Ru(0001) with a (2×2) overlayer of 0.25 ML O in hcp hollow sites, bis(cyclopentadienyl)ruthenium adsorbed, supercell area 1.01 nm², p_gas = 10 Pa by transition-state theory on r2SCAN+rVV10 (remark: not checked against measurements) => log10 of the fractional coverage of physisorbed or chemisorbed intact molecules in equilibrium with the gas at 250 °C, not counting reactions -2.4
clean Cu(111) surface, tetrakis(dimethylamido)hafnium adsorbed on a full inhibitor layer of acetylacetone (enol) (bound by Hacac → C5H7O2* + ½ H2; 2.7 per nm²), supercell area 1.48 nm², p_gas = 10 Pa by transition-state theory on optB88-vdW//r2SCAN+rVV10 (remark: not checked against measurements; includes a rearrangement of the surface; the inhibitors move aside, over an unknown barrier; with estimated vibrations) => log10 of the fractional coverage of physisorbed or chemisorbed intact molecules in equilibrium with the gas at 250 °C, not counting reactions -3.9
bare TiN(100) slab, MoO2Cl2 adsorbed on a full inhibitor layer of ethanethiol (bound by EtSH → C2H5S* + ½ H2; 5.0 per nm²), less one molecule per cell,, supercell area 1.78 nm², p_gas = 10 Pa by transition-state theory on rev-vdW-DF2//r2SCAN+rVV10 (remark: not checked against measurements; its electronic state is in doubt; the inhibitors move aside, over an unknown barrier; with estimated vibrations) => log10 of the fractional coverage of physisorbed or chemisorbed intact molecules in equilibrium with the gas at 400 °C, not counting reactions 0.0
a-Al₂O₃ slab with 7.2 surface OH per nm², MoO2Cl2 adsorbed on a full inhibitor layer of pyridine (bound by pyridine → pyridine*; 0.9 per nm²), supercell area 1.11 nm², p_gas = 10 Pa by transition-state theory on HSE06-D3(BJ)//r2SCAN+rVV10 (remark: not checked against measurements; one patch of a glass that a learned potential made; the slab has a lower form; with estimated vibrations) => log10 of the fractional coverage of physisorbed or chemisorbed intact molecules in equilibrium with the gas at 400 °C, not counting reactions -0.3
a-SiO₂ slab with 4.1 surface OH per nm², PCl3 adsorbed, supercell area 1.45 nm², p_gas = 10 Pa by transition-state theory on r2SCAN+rVV10 (remark: not checked against measurements; one patch of a glass that a learned potential made; the slab has a lower form) => log10 of the fractional coverage of physisorbed or chemisorbed intact molecules in equilibrium with the gas at 250 °C, not counting reactions -6.7
clean W(110) surface, tetrakis(dimethylamido)hafnium adsorbed on a full inhibitor layer of pyrrole (bound by pyrrole → C4H4N* + ½ H2; 4.7 per nm²), supercell area 1.48 nm², p_gas = 10 Pa by transition-state theory on optB88-vdW//r2SCAN+rVV10 (remark: not checked against measurements; with estimated vibrations) => log10 of the fractional coverage of physisorbed or chemisorbed intact molecules in equilibrium with the gas at 250 °C, not counting reactions -3.8
a-HfO₂ slab with 6.7 surface OH per nm², bis(cyclopentadienyl)dimethylhafnium adsorbed on a full inhibitor layer of butanethiol (bound by BuSH + OH* → C4H9S* + H2O; 3.3 per nm²), less one molecule per cell,, supercell area 1.19 nm², p_gas = 10 Pa by transition-state theory on optB88-vdW//r2SCAN+rVV10 (remark: not checked against measurements; one patch of a glass that a learned potential made; with estimated vibrations) => log10 of the fractional coverage of physisorbed or chemisorbed intact molecules in equilibrium with the gas at 250 °C, not counting reactions -4.8
(3 NH₂ + 1 NH₃) per 4 top Al atoms on AlN(0001), (cyclopentadienyl)tris(dimethylamido)hafnium adsorbed, supercell area 1.00 nm², p_gas = 10 Pa by transition-state theory on HSE06-D3(BJ)//r2SCAN+rVV10 (remark: not checked against measurements; the polar slab has an unscreened field) => log10 of the fractional coverage of physisorbed or chemisorbed intact molecules in equilibrium with the gas at 250 °C, not counting reactions -8.1
Si0.5Ge0.5(100), with OH on each dimer's Si and H on its Ge, on alternate sides of the row, (dimethylamino)trimethylsilane adsorbed, supercell area 1.22 nm², p_gas = 10 Pa by transition-state theory on optB88-vdW//r2SCAN+rVV10 (remark: not checked against measurements; one random arrangement of the alloy) => log10 of the fractional coverage of physisorbed or chemisorbed intact molecules in equilibrium with the gas at 250 °C, not counting reactions -5.1
amorphous Si3N4 with 4.3 NH2 and 4.3 NH per nm², tetrakis(ethylmethylamido)hafnium adsorbed on a full inhibitor layer of acetylacetone (enol) (bound by Hacac + NH2* → C5H7O2* + NH3; 3.4 per nm²), 1.16 nm² cell, gas at 10 Pa by transition-state theory on HSE06-D3(BJ)//r2SCAN+rVV10 (remark: not checked against measurements; one patch of a glass that a learned potential made; the slab has a lower form; with estimated vibrations) => log10 of the fractional coverage of physisorbed or chemisorbed intact molecules in equilibrium with the gas at 250 °C, not counting reactions -10.7
wurtzite CoO(0001) with 5.7 bridging OH per nm² (a model of cobalt's native oxide), MoF6 adsorbed, 1.40 nm² cell, gas at 10 Pa by transition-state theory on rev-vdW-DF2//r2SCAN+rVV10 (remark: not checked against measurements; includes a rearrangement of the surface; this method nearly closes the oxide's gap) => log10 of the fractional coverage of physisorbed or chemisorbed intact molecules in equilibrium with the gas at 250 °C, not counting reactions 0.0
a-TiO₂ slab with 4.1 surface OH per nm², H2O adsorbed on a full inhibitor layer of acetylacetone (enol) (bound by Hacac + OH* → C5H7O2* + H2O; 2.0 per nm²), supercell area 1.46 nm², p_gas = 10 Pa by transition-state theory on r2SCAN+rVV10 (remark: this method missed its lab check on layers' densities and losses; one patch of a glass that a learned potential made) => log10 of the fractional coverage of physisorbed or chemisorbed intact molecules in equilibrium with the gas at 250 °C, not counting reactions -5.4